First-principles data

A surface Ru atom (bonded to 9 Ru, and to Cl of the adsorbate; level with the adsorbate-free surface's top heavy atom; one of 6 alike) beside reacted GaCl3 (split into ClGa (on Ru) and 2 × Cl (on Ru)) on pristine ruthenium (0001) substrate (at a coverage of 0.99/nm²) was studied in RPBE ΔSCF on r2SCAN+rVV10 geometries (remark: its lab check passed, but had no case like this; other products may be lower), where its core-level Ru 3d5/2 binding energy (from the Fermi level, calibrated to one measured line) equals 279.76 eV and its core-level Ru 3d5/2 binding-energy shift (relative to the substrate's own line) equals -0.24 eV.